DFT results

crystal, space group, system, functional, result, expt.
rhombohedral ordered In0.5Ga0.5N, "R3m, #160", P = 1 GPa, PBEsol, cell parameter a 3.344 Å; length of lattice vector c 16.52 Å; mass density 6.616 g/cm³; mean NN distance 1.990 Å, -
WMoSe3Te, P3m1, -3.6% biaxial strain in the (0001) plane, r2SCAN+D3(BJ), cell parameter a 3.236 Å; length of lattice vector c 27.07 Å; mass density 8.716 g/cm³; mean NN distance 2.542 Å; shortest bond length from Mo to its first coordination sphere 2.505 Å; distance from molybdenum to the furthest atom in its first coordination sphere 2.686 Å, -
tetragonal CdZrO2Se, "P4/mmm, #123", -, PBEsol, cell parameter a 4.016 Å; length of lattice vector c 5.612 Å; mass density 5.771 g/cm³; mean NN distance 2.334 Å, -
tetragonal ordered Hf0.5Ti0.5O2, "I-4m2, #119", P = 5 GPa, PBE, cell parameter a 3.888 Å; length of lattice vector c 9.992 Å; mass density 6.383 g/cm³; mean NN distance 1.981 Å; shortest bond length from O to its first coordination sphere 1.972 Å; distance from oxygen to the furthest atom in its first coordination sphere 2.139 Å, Hf0.5Ti0.5O2 (Pbcn) at ambient pressure: density = 7.21 g/cm³